{"formula": "MoO2(acac) on Mo(110)", "case": "acac: acetylacetonate", "xc": "r2SCAN+rVV10//rev-vdW-DF2", "remark": "the same calculation in rev-vdW-DF2 missed its lab check", "reaction energy to form it from solid molybdenum and gaseous CH4, H2O and H2 [eV]": 0.78}
{"formula": "B2 ScAl", "sg": "Pm-3m", "case": "(001) top surface, current along [100], single crystal with fully diffuse surfaces", "xc": "r2SCAN + a Boltzmann size-effect model", "remark": "not checked against measurements; its bulk resistivity comes from a calculation that missed its lab check", "295 K resistivity of a 5 nm-thick film [μΩ cm]": 30.7, "295 K resistivity of a 10 nm-thick film [μΩ cm]": 23.0, "295 K resistivity of a 20 nm-thick film [μΩ cm]": 18.7}
{"formula": "indium phosphide", "sg": "No. 216", "case": "pure shear stress on the (110) plane in the [1-10] direction", "xc": "r2SCAN", "strain normal to the shear plane at 21% shear strain [%]": -2.6, "strain normal to the shear plane at 24.5% shear strain [%]": -3.5, "strain normal to the shear plane at 28% shear strain [%]": -4.5, "strain normal to the shear plane at 31.5% shear strain [%]": -5.6, "strain normal to the shear plane at 35% shear strain [%]": -6.7, "strain normal to the shear plane at 38.5% shear strain [%]": -8.0}
{"formula": "formation of InF2(OH)(H2O) and In(OH)3(H2O) from H2O and In(OH)2(OInF2(H2O))(H2O) in aqueous solution", "case": "in pure water, 1 M undissociated molecules, continuum solvation only", "xc": "DLPNO-CCSD(T)/CBS//B3LYP-D4 plus ωB97M-V/SMD solvation", "remark": "checked against only a few measurements", "Gibbs free energy of reaction at 25 °C [kJ/mol]": 40.7}
{"formula": "reaction RuF3(OH)(g) → RuF2(OH)(g) + F(g)", "xc": "r2SCAN-D4//ωB97X-D3(BJ)", "remark": "not checked against measurements; a ground state's spin is unsure", "bond cleavage energy at 0 K [eV]": 3.94}
{"formula": "the gas-phase reaction Ti(C5Me5)(NMe2)3 → Ti(C5Me5)(NMe2)2 + NMe2", "xc": "a collision-limit estimate on ωB97M-V//PBE0-D3(BJ)", "remark": "not checked against measurements", "log10 of an upper bound on the high-pressure rate constant in s⁻¹ at 200 °C": -6.8, "log10 of an upper bound on the high-pressure rate constant in s⁻¹ at 300 °C": -2.0, "log10 of an upper bound on the high-pressure rate constant in s⁻¹ at 400 °C": 1.3}
{"formula": "pristine α-Al2O3(0001)", "case": "ordered monolayer of the alcohol C4H10O (R-OH → RO* + H*, R = butyl, H* on a surface anion)", "xc": "rev-vdW-DF2", "remark": "not checked against measurements; a small difference, which magnifies errors; at one density or more, protons moved, so the layer isn't quite the equation's product; at one density or more, a surface atom has sunk, which raises the work function, and another form may be as low", "incremental reaction energy per added molecule (2.56 → 3.41 nm⁻², negative if exothermic) [eV]": -1.9, "incremental reaction energy per added molecule (3.41 → 5.11 nm⁻², negative if exothermic) [eV]": -1.6}
{"formula": "an O vacancy with 2 N in place of 2 O beside it near the interface of amorphous HfO2 on amorphous InGaZn4O7", "case": "0.2 Å into the amorphous HfO2 from interface 1", "xc": "HSE06", "remark": "one site in one model; the defect moves or rebonds away from this site", "net magnetic moment (spin only) in charge state +4 [Bohr magnetons]": 0.00}
{"formula": "the gas-phase reaction SiMe3(NC4H8) + H2O → SiMe2(NC4H8)(OH) + CH4", "case": "NC4H8: pyrrolidino", "xc": "PBE0-D3(BJ)", "magnitude of the imaginary vibrational frequency at the first-order saddle point [cm⁻¹]": 1197, "breaking O-H bond length in the transition state [angstrom]": 1.246, "breaking Si-C bond length in the transition state [angstrom]": 2.264, "length of the incipient C-H bond at the first-order saddle point [angstrom]": 1.340, "length of the incipient Si-O bond at the first-order saddle point [angstrom]": 2.001}
{"formula": "wurtzite ZnO alloyed with Mg at 16.7% of the cation sites", "case": "(0001) layer, -2% biaxial strain, one quasi-random Zn40Mg8O48 structure, lowest polarization-inversion path found with no constraint on the path, 48 formula units", "xc": "HSE06 on r2SCAN+rVV10 geometries", "remark": "not checked against measurements", "ferroelectric switching barrier [meV per formula unit]": 58.8}
{"formula": "Al(C2H5)(CH3)(ads) → Al(C2H5)(ads) + CH3(ads) on Al3Ti(110) with Al termination", "xc": "RPBE//rev-vdW-DF2", "remark": "no saddle, as the path falls straight to the products", "barrier along the proposed path, relative to the adsorbed reactant [eV]": 0.04}
{"formula": "the gas-phase reaction SnH → Sn + H", "xc": "a collision-limit estimate on CCSD(T)//PBE0-D3(BJ)", "remark": "not checked against measurements; spin-orbit coupling is treated only roughly", "log10 of an upper bound on the high-pressure rate constant in s⁻¹ at 200 °C": -11.5, "log10 of an upper bound on the high-pressure rate constant in s⁻¹ at 300 °C": -7.0, "log10 of an upper bound on the high-pressure rate constant in s⁻¹ at 400 °C": -3.8}